Computed values

Formula	Space group	Case	Functional	Least vertical distance from the electrons' band to the next, near its edge, in HSE06, up to 5 eV [eV]
Ga5 Ir1 O15 Si3	P2<sub>1</sub>/m	carriers: electrons	HSE06 hybrid DFT	0.86
Ga2 O8 Sb1 Ta1	Imm2	-	HSE06 hybrid DFT	0.50
Ge2 O6 Te1	P31m	-	HSE06 hybrid DFT	0.48
Ca5 Cd2 O8 Sr1	Cmmm	carriers: electrons	HSE06 hybrid DFT	1.91